bilayer of WSiGeN4 (N-Si-N-W-N-Ge-N from the bottom) on WSiGeN4 (N-Ge-N-W-N-Si-N from the bottom) in AbBcBbA BaAcAaB stacking, stacking listed bottom to top, anions in uppercase by LDA (remark: not checked against measurements) → spacing of the atomic planes bounding the van der Waals gap 2.797 Å, interlayer shear mode of rigid layers 22.7 1/cm, interlayer breathing frequency ωLB in the rigid-layer model 25.9 1/cm
AbC AbC parallel bilayer, CdI2-type ZnBr2 on ZrS2, stacking listed bottom to top, anions in uppercase, layers strained to a common in-plane lattice constant by r²SCAN+rVV10 (remark: not checked against measurements) → spacing of the atomic planes bounding the van der Waals gap 3.147 Å, electrostatic potential step Δφ across the slab (vacuum above minus below) 85.7 mV, interlayer shear mode of rigid layers 16.5 1/cm, interlayer breathing frequency ωLB in the rigid-layer model 33.7 1/cm, areal density of electrons transferred from the bottom to the top layer -2.30 ×10¹² cm⁻²